Relaxed structures from a DFT study of these cases:
- a 2-atom Bi cluster on monolayer 1T-PtSe2
- a single Bi adatom on monolayer 1T-PtSe2
- a 3-atom Bi cluster on monolayer 1T-PtSe2
- a 4-atom Bi cluster on monolayer 1T-PtSe2
- a 5-atom Bi cluster on monolayer 1T-PtSe2
- a 6-atom Bi cluster on monolayer 1T-PtSe2

They can include metastable forms and reference structures, such as a clean host or a free molecule. Learned potentials proposed many of the starting structures, and made any amorphous part.

A slab (Bi6Pt16Se32), relaxed in r2SCAN+rVV10:
54
Lattice="14.7368 0 0 7.3684 12.7624 0 0 0 21.2" pbc="T T F"
Se 11.128 2.066 1.944
Se 16.59 11.663 1.948
Se 20.294 11.695 1.949
Se 3.705 2.132 2.039
Se 14.733 2.117 1.984
Se 7.371 2.183 2.036
Se 9.172 5.332 2.018
Se 12.894 5.307 1.994
Se 16.578 5.326 2.018
Se 7.365 8.494 1.992
Se 11.056 8.534 1.97
Se 14.732 8.505 1.991
Se 18.425 8.516 1.992
Se 9.209 11.677 1.958
Se 12.894 11.719 1.995
Se 5.517 5.287 2.073
Pt 7.377 0.002 3.307
Pt 9.237 3.224 3.327
Pt 12.892 3.191 3.329
Pt 16.56 3.185 3.333
Pt 11.049 6.394 3.3
Pt 14.725 6.384 3.331
Pt 5.53 9.576 3.311
Pt 9.209 9.57 3.308
Pt 12.892 9.582 3.312
Pt 16.578 9.564 3.317
Pt 7.389 12.748 3.31
Pt 18.437 12.717 3.287
Pt 11.038 12.759 3.328
Pt 5.53 3.172 3.425
Pt 7.355 6.394 3.366
Pt 18.404 6.406 3.36
Se 9.236 1.045 4.575
Se 12.891 1.043 4.628
Se 11.062 4.29 4.636
Se 12.881 7.456 4.636
Se 7.37 10.627 4.639
Se 11.044 10.633 4.636
Se 14.743 10.638 4.637
Se 18.419 10.626 4.644
Se 5.542 1.012 4.698
Se 1.825 1.058 4.656
Se 3.637 4.256 4.658
Se 14.726 4.256 4.665
Se 5.515 7.47 4.687
Se 9.222 7.456 4.651
Se 16.554 7.462 4.667
Se 7.361 4.308 4.761
Bi 9.115 0.563 7.399
Bi 6.187 5.076 7.448
Bi 3.406 3.998 7.495
Bi 11.996 1.286 7.668
Bi 5.701 2.232 7.827
Bi 9.96 3.299 7.932

A slab (Bi6Pt16Se32), relaxed in r2SCAN+rVV10:
54
Lattice="14.7368 0 0 7.3684 12.7624 0 0 0 21.2" pbc="T T F"
Se 3.687 2.131 2.012
Se 7.362 2.131 1.998
Se 11.058 2.13 1.995
Se 14.737 2.13 2.008
Se 5.522 5.314 2.015
Se 9.207 5.336 1.988
Se 12.898 5.315 2.008
Se 16.58 5.318 2.016
Se 7.368 8.514 1.981
Se 11.044 8.514 1.975
Se 14.741 8.508 2.011
Se 18.416 8.507 2.017
Se 9.212 11.69 1.976
Se 12.881 11.691 1.989
Se 16.579 11.691 1.998
Se 20.279 11.685 1.99
Pt 1.843 3.19 3.338
Pt 5.529 3.189 3.344
Pt 9.212 3.199 3.312
Pt 12.895 3.19 3.338
Pt 3.684 6.381 3.343
Pt 7.369 6.39 3.318
Pt 11.051 6.39 3.315
Pt 14.736 6.382 3.338
Pt 5.532 9.569 3.324
Pt 9.209 9.571 3.312
Pt 12.886 9.569 3.316
Pt 16.578 9.574 3.344
Pt 7.377 12.757 3.315
Pt 11.046 12.757 3.317
Pt 14.73 12.758 3.313
Pt 18.429 12.758 3.311
Se 9.211 1.063 4.621
Se 9.211 7.451 4.643
Se 7.375 10.634 4.645
Se 11.046 10.631 4.643
Se 5.527 1.047 4.657
Se 12.896 1.05 4.653
Se 1.842 1.056 4.652
Se 3.687 4.252 4.669
Se 7.384 4.262 4.657
Se 11.043 4.261 4.654
Se 14.736 4.253 4.664
Se 5.533 7.448 4.66
Se 12.888 7.448 4.651
Se 16.578 7.447 4.669
Se 14.722 10.643 4.655
Se 18.431 10.646 4.66
Bi 10.758 1.923 7.425
Bi 7.733 1.986 7.383
Bi 16.56 12.099 7.43
Bi 10.687 1.941 10.531
Bi 7.708 2.037 10.488
Bi 16.481 12.169 10.536

A slab (Bi6Pt16Se32), relaxed in r2SCAN+rVV10:
54
Lattice="14.7368 0 0 7.3684 12.7624 0 0 0 21.2" pbc="T T F"
Se 3.694 2.125 1.986
Se 7.355 2.118 1.987
Se 11.047 2.124 2.009
Se 14.726 2.132 2.003
Se 5.524 5.32 2.008
Se 9.21 5.316 2.003
Se 12.893 5.31 2.009
Se 16.581 5.321 2.003
Se 7.366 8.509 2.006
Se 11.055 8.524 1.987
Se 14.741 8.517 1.996
Se 18.422 8.506 2.014
Se 9.22 11.694 1.986
Se 12.91 11.701 1.977
Se 16.578 11.694 2.005
Se 20.259 11.696 2.006
Pt 7.368 -0.001 3.324
Pt 1.843 3.189 3.318
Pt 5.526 3.188 3.324
Pt 9.2 3.187 3.32
Pt 12.889 3.189 3.341
Pt 3.684 6.38 3.339
Pt 7.368 6.381 3.332
Pt 11.051 6.388 3.318
Pt 14.738 6.386 3.323
Pt 5.527 9.571 3.337
Pt 9.214 9.574 3.323
Pt 12.898 9.58 3.314
Pt 16.578 9.571 3.336
Pt 7.373 12.759 3.316
Pt 11.062 12.76 3.305
Pt 18.417 12.758 3.333
Se 1.853 1.058 4.637
Se 5.525 1.06 4.644
Se 14.742 4.261 4.646
Se 9.216 7.448 4.649
Se 12.894 7.455 4.649
Se 11.058 10.641 4.64
Se 9.208 1.064 4.659
Se 12.9 1.05 4.657
Se 3.678 4.245 4.656
Se 7.366 4.251 4.653
Se 11.033 4.261 4.657
Se 5.529 7.443 4.662
Se 16.573 7.442 4.663
Se 7.374 10.642 4.652
Se 14.733 10.637 4.653
Se 18.42 10.635 4.664
Bi 11.884 2.415 7.644
Bi 13.093 5.189 7.569
Bi 14.696 1.244 7.824
Bi 15.898 4.003 7.869
Bi 12.262 3.967 10.232
Bi 14.993 2.723 10.475

A slab (Bi6Pt16Se32), relaxed in PBEsol:
54
Lattice="14.8016 0 0 7.4008 12.8186 0 0 0 21.2933" pbc="T T F"
Se 11.169 2.081 2.008
Se 14.785 2.126 2.034
Se 12.952 5.324 2.046
Se 7.392 8.538 2.029
Se 14.797 8.542 2.036
Se 11.11 8.574 2.006
Se 18.505 8.552 2.043
Se 9.245 11.73 1.991
Se 16.663 11.712 1.993
Se 20.384 11.746 1.994
Se 12.948 11.772 2.035
Se 3.72 2.142 2.078
Se 7.407 2.195 2.081
Se 5.539 5.313 2.111
Se 9.216 5.354 2.061
Se 16.654 5.352 2.065
Pt 7.412 0.002 3.319
Pt 16.631 3.197 3.343
Pt 11.099 6.425 3.313
Pt 14.791 6.412 3.348
Pt 5.553 9.617 3.33
Pt 9.25 9.613 3.31
Pt 12.95 9.627 3.324
Pt 16.649 9.605 3.333
Pt 7.418 12.804 3.326
Pt 11.084 12.816 3.336
Pt 18.517 12.77 3.306
Pt 5.554 3.192 3.436
Pt 9.281 3.237 3.353
Pt 12.949 3.202 3.363
Pt 7.387 6.426 3.37
Pt 18.489 6.432 3.382
Se 9.279 1.041 4.563
Se 12.944 1.04 4.628
Se 1.832 1.062 4.634
Se 3.656 4.265 4.646
Se 11.11 4.313 4.636
Se 9.261 7.494 4.623
Se 12.937 7.492 4.618
Se 7.407 10.671 4.617
Se 11.089 10.68 4.612
Se 14.808 10.688 4.621
Se 18.5 10.671 4.632
Se 5.568 1.023 4.681
Se 7.397 4.333 4.735
Se 14.797 4.276 4.653
Se 5.547 7.496 4.676
Se 16.627 7.495 4.654
Bi 9.106 0.593 7.375
Bi 6.249 5.073 7.379
Bi 3.513 3.901 7.463
Bi 11.976 1.397 7.581
Bi 5.887 2.195 7.673
Bi 9.884 3.378 7.748

A slab (Bi6Pt16Se32), relaxed in rev-vdW-DF2:
54
Lattice="14.8747 0 0 7.4374 12.8819 0 0 0 21.3984" pbc="T T F"
Se 11.225 2.087 1.981
Se 14.865 2.135 2.014
Se 9.261 5.384 2.048
Se 13.014 5.358 2.029
Se 16.732 5.377 2.046
Se 7.434 8.581 2.019
Se 11.163 8.61 2.003
Se 14.867 8.585 2.025
Se 18.599 8.6 2.024
Se 9.294 11.791 1.989
Se 13.016 11.825 2.028
Se 16.741 11.771 1.978
Se 20.487 11.801 1.977
Se 3.734 2.147 2.061
Se 7.45 2.2 2.061
Se 5.566 5.345 2.088
Pt 7.445 0.002 3.343
Pt 11.153 6.453 3.34
Pt 5.582 9.666 3.348
Pt 9.298 9.662 3.337
Pt 18.612 12.833 3.316
Pt 7.455 12.867 3.345
Pt 5.582 3.206 3.437
Pt 13.012 3.219 3.365
Pt 16.714 3.212 3.359
Pt 9.325 3.254 3.362
Pt 14.864 6.443 3.366
Pt 7.421 6.458 3.387
Pt 18.577 6.465 3.39
Pt 13.013 9.671 3.351
Pt 16.732 9.654 3.35
Pt 11.143 12.878 3.361
Se 9.327 1.051 4.606
Se 5.593 1.036 4.725
Se 1.841 1.068 4.688
Se 13.012 1.05 4.663
Se 3.675 4.29 4.683
Se 11.164 4.325 4.676
Se 14.866 4.293 4.698
Se 5.569 7.534 4.722
Se 9.301 7.528 4.679
Se 13.004 7.524 4.675
Se 16.712 7.532 4.701
Se 7.442 10.725 4.673
Se 11.146 10.734 4.673
Se 14.882 10.738 4.675
Se 18.592 10.726 4.679
Se 7.426 4.351 4.779
Bi 9.207 0.557 7.459
Bi 3.457 4.006 7.548
Bi 6.259 5.104 7.49
Bi 12.115 1.288 7.726
Bi 5.782 2.226 7.844
Bi 10.062 3.325 7.969

A slab (Bi6Pt16Se32), relaxed in PBEsol:
54
Lattice="14.8016 0 0 7.4008 12.8186 0 0 0 21.2933" pbc="T T F"
Se 7.391 2.142 2.029
Se 11.111 2.142 2.03
Se 9.25 5.369 2.032
Se 7.403 8.549 2.026
Se 11.098 8.547 2.025
Se 9.251 11.747 2.025
Se 12.927 11.736 2.032
Se 16.652 11.739 2.029
Se 20.377 11.736 2.033
Se 3.702 2.14 2.061
Se 14.8 2.14 2.061
Se 5.549 5.338 2.061
Se 12.953 5.338 2.061
Se 16.652 5.341 2.064
Se 14.805 8.545 2.061
Se 18.499 8.545 2.061
Pt 9.251 3.214 3.309
Pt 7.402 6.419 3.337
Pt 11.1 6.418 3.338
Pt 5.559 9.611 3.339
Pt 9.251 9.614 3.324
Pt 12.942 9.61 3.337
Pt 7.408 12.813 3.338
Pt 11.094 12.813 3.337
Pt 14.793 12.814 3.309
Pt 18.511 12.813 3.309
Pt 1.85 3.204 3.358
Pt 5.554 3.203 3.358
Pt 12.948 3.203 3.358
Pt 3.701 6.41 3.358
Pt 14.801 6.41 3.358
Pt 16.652 9.617 3.357
Se 1.851 1.062 4.644
Se 5.565 1.052 4.64
Se 9.251 1.068 4.591
Se 12.937 1.052 4.641
Se 7.423 4.269 4.64
Se 11.08 4.269 4.64
Se 5.556 7.481 4.644
Se 9.251 7.488 4.63
Se 12.946 7.481 4.644
Se 7.41 10.677 4.63
Se 11.093 10.677 4.63
Se 14.795 10.703 4.64
Se 18.508 10.703 4.64
Se 3.704 4.271 4.653
Se 14.798 4.271 4.653
Se 16.652 7.481 4.653
Bi 10.765 1.935 7.292
Bi 7.74 1.955 7.273
Bi 16.636 12.144 7.295
Bi 10.71 1.931 10.406
Bi 7.744 1.976 10.386
Bi 16.588 12.202 10.408

A slab (Bi6Pt16Se32), relaxed in rev-vdW-DF2:
54
Lattice="14.8747 0 0 7.4374 12.8819 0 0 0 21.3984" pbc="T T F"
Se 3.719 2.152 2.045
Se 7.429 2.151 2.021
Se 11.164 2.152 2.02
Se 14.875 2.152 2.045
Se 5.574 5.364 2.044
Se 9.297 5.391 2.017
Se 13.019 5.365 2.045
Se 7.441 8.592 2.007
Se 11.152 8.59 2.008
Se 14.878 8.585 2.044
Se 18.59 8.585 2.044
Se 9.297 11.804 2.008
Se 12.996 11.797 2.018
Se 16.734 11.799 2.02
Se 20.473 11.797 2.017
Se 16.734 5.367 2.051
Pt 9.297 3.23 3.334
Pt 7.438 6.451 3.349
Pt 9.297 9.662 3.341
Pt 14.866 12.877 3.335
Pt 18.602 12.877 3.333
Pt 1.859 3.22 3.377
Pt 5.58 3.219 3.374
Pt 13.014 3.219 3.373
Pt 3.719 6.441 3.376
Pt 14.874 6.441 3.376
Pt 11.154 6.45 3.35
Pt 5.586 9.658 3.351
Pt 13.006 9.658 3.35
Pt 16.734 9.663 3.372
Pt 7.445 12.876 3.35
Pt 11.148 12.876 3.351
Se 9.297 1.074 4.645
Se 1.859 1.065 4.691
Se 5.584 1.057 4.688
Se 13.009 1.057 4.686
Se 3.723 4.292 4.704
Se 7.455 4.297 4.686
Se 11.14 4.296 4.686
Se 14.871 4.292 4.704
Se 5.585 7.519 4.689
Se 9.296 7.523 4.675
Se 13.008 7.518 4.69
Se 16.734 7.519 4.703
Se 7.444 10.731 4.675
Se 11.149 10.73 4.676
Se 14.864 10.747 4.686
Se 18.603 10.748 4.686
Bi 10.82 1.946 7.433
Bi 7.763 1.973 7.406
Bi 16.707 12.195 7.436
Bi 7.759 2.001 10.544
Bi 10.759 1.948 10.571
Bi 16.649 12.258 10.574
